Compound, Symmetry, Theory, Remark, Energy of mixing from NaCN and NaCP in the Pmmn structure [meV/atom]
Na4C4P3N, Fmm2, optB88-vdW, doubtful: it includes the strain energy of another functional's geometry, 46.69